compound, space group, theory, result
BaCuZn, C2/m, DFT (r2SCAN), formation energy from the elements -0.10 eV atom⁻¹
CaZn3Al4, P4/mmm, DFT (r2SCAN), volume 18.4 Å³/atom